Simulation summary

formula	case	functional	remark	result
amorphous In-Zn mixed oxide with a molar In-to-Zn ratio of 1:1	O atom (bonded to 4 In; 2.76 Å from the defect) at an O vacancy holding two H (charge +2; as one H on metal and a hydroxyl; the missing O was bonded to 3 In and 1 Zn; nearest metals Zn at 1.8 Å, In at 2.2 Å, In at 2.3 Å, In at 2.8 Å and In at 3.0 Å)	HSE06 on r²SCAN geometries	such values missed their lab check; a learned potential made the glass	quadrupole coupling C_Q of ¹⁷O -2.25 MHz
a-InGaZnO (In:Ga:Zn = 2:3:1)	O atom (bonded to 1 In, 1 Ga and 1 Zn; 3.75 Å from the defect) at an O vacancy holding two H (charge +2; as one H on metal and a hydroxyl; the missing O was bonded to 1 In and 2 Ga; nearest metals Ga at 1.9 Å, In at 2.1 Å, Ga at 2.5 Å, In at 3.1 Å and Ga at 3.5 Å)	r²SCAN	such values missed their lab check; a learned potential made the glass; the sign means little, as η is near 1	quadrupole coupling C_Q of ¹⁷O 3.97 MHz; field-gradient asymmetry η 0.96
amorphous Ga-Zn oxide (Ga:Zn = 1:5)	O atom (bonded to 1 Ga and 3 Zn; 3.75 Å from the defect) at interstitial H (charge +1; as a hydroxyl; nearest metals Zn at 2.4 Å, Ga at 2.5 Å, Zn at 2.6 Å, Zn at 2.6 Å and Zn at 2.8 Å)	LAK on r²SCAN geometries	such values missed their lab check; a learned potential made the glass; includes a lasting rearrangement of the glass; the sign means little, as η is near 1	quadrupole coupling C_Q of ¹⁷O 2.88 MHz
amorphous Ga-Zn mixed oxide with a molar Ga-to-Zn ratio of 5:1	O atom (bonded to 2 Ga and 1 Zn; 1.90 Å from the defect) at interstitial H (charge -1; as a hydroxyl; nearest metals Ga at 2.3 Å, Ga at 2.3 Å, Zn at 3.0 Å, Ga at 3.0 Å and Ga at 3.1 Å)	LAK on r²SCAN geometries	such values missed their lab check; a learned potential made the glass; the structure isn't a minimum in HSE06; metals trap two of the electrons	quadrupole coupling C_Q of ¹⁷O 5.93 MHz